Simulation summary

| Crystal | System | Functional | Remark | net per-cycle Mo growth at 300 °C [atoms/nm²] | net per-cycle Mo growth at 400 °C [atoms/nm²] |
|---|---|---|---|---|---|
| Mo deposition on an Mo(321) substrate by thermal ALD with sequential exposures to MoCl4 and then O2 | doses: 10 Pa for 2 s then 100 Pa for 10 s, with 5 s purges | a mean-field microkinetic model on rev-vdW-DF2 (worse than guessing on published processes) | this model missed its lab check; every site acts as a step edge in the model; saturation is unsure, as dense layers rebuild the surface; no growth of Mo; that may be false, as this functional puts deposition too far uphill | 0.00 | -0.028 |